Calculations on a neutral Ni vacancy (site 1 of 3) in AgNi₄La₂P₃ [No. 115] (30-atom simulation cell, with respect to the elemental phases) with r2SCAN meta-GGA (remark: doubtful: it includes the strain energy of another functional's geometry) yield a formation enthalpy of 0.53 eV. With SOGGA, we obtain for a neutral Mg vacancy (site 2 of 3) in Mg5Pt3 [P-1] (32-atom cell, Pt-rich) (remark: doubtful: it includes the strain energy of another functional's geometry) a formation enthalpy of 1.39 eV. With BEEF-vdW, we obtain for neutral C at an interstitial site in In₃Te [No. 166] (28-atom simulation cell, with respect to the elemental phases) (remark: doubtful: it includes the strain energy of another functional's geometry) a formation enthalpy of 3.04 eV. With r2SCAN meta-GGA, we obtain for a neutral Rh vacancy (site 1 of 3) in Rh₄ZrLa₂Sb₃ [No. 115] (30-atom simulation cell, with respect to the elemental phases) a formation enthalpy of 0.90 eV. Calculations on a neutral Cu vacancy (site 2 of 2) in Cu₆Pd₆La [No. 12] (26-atom simulation cell, with respect to the elemental phases) with PET-OMAD-S (machine-learned potential) yield a formation enthalpy of 1.17 eV. With SevenNet-0 (machine-learned potential), we obtain for a neutral S interstitial in Ba3OS2 [P-3m1] (24-atom cell, from the pure elements) a formation enthalpy of 0.39 eV. Calculations on a neutral S vacancy (site 1 of 2) in Zn6S3Se2Te [C222] (24-atom cell, from the pure elements) with WC (remark: doubtful: it includes the strain energy of another functional's geometry) yield a formation enthalpy of 3.73 eV. Calculations on a neutral Ge vacancy (site 3 of 4) in Ge₃Si₂ [No. 119] (30-site supercell, μ_Ge at the Ge-rich limit) with DFT-LDA (remark: doubtful: it includes the strain energy of another functional's geometry) yield a formation enthalpy of 2.92 eV. Calculations on a neutral Hf vacancy (site 2 of 3) in Hf3NbCN2 [Imm2] (35-atom cell, from the pure elements) with r2SCAN+SOC (remark: doubtful: it includes the strain energy of another functional's geometry) yield a formation enthalpy of 2.83 eV. With r2SCAN meta-GGA, we obtain for a neutral Te vacancy (4-fold site) in AgRhTe₄ [No. 10] (24-atom simulation cell, with respect to the elemental phases) a formation enthalpy of 1.67 eV. With N12, we obtain for a neutral Si vacancy (3-fold site) in Cu₄La₂CaSi₄ [No. 71] (33-atom simulation cell, with respect to the elemental phases) (remark: doubtful: it includes the strain energy of another functional's geometry) a formation enthalpy of 2.30 eV. Calculations on a neutral Al-on-Mn antisite (next to 8 Al and 6 Mn) in Mn3FeAl4 [P4/mmm] (32-atom cell, from the pure elements) with r2SCAN meta-GGA (remark: doubtful: it includes the strain energy of another functional's geometry) yield a formation enthalpy of 0.89 eV.